{"compound": "NiAs-type IrSn", "space_group": "P63/mmc, No. 194", "system": "+4.5% [1-100] uniaxial strain", "method": "rSCAN", "calculated bandgap [eV]": 0.00}
{"compound": "cubic BaSnO3", "space_group": "Pm-3m", "system": "+3% biaxial strain in the (111) plane, other dimensions held", "method": "DFT (PBE)", "calculated bandgap [eV]": 0.00, "experiment": "unstrained BaSnO3 (perovskite, Pm-3m): band gap = 3.1 eV"}
{"compound": "HfSnS4", "space_group": "P3m1, No. 156", "method": "GW (G0W0@PBE)", "calculated bandgap [eV]": 2.01}
{"compound": "GaAlN2", "space_group": "P3m1", "method": "GW (G0W0@PBE)", "calculated bandgap [eV]": 3.86}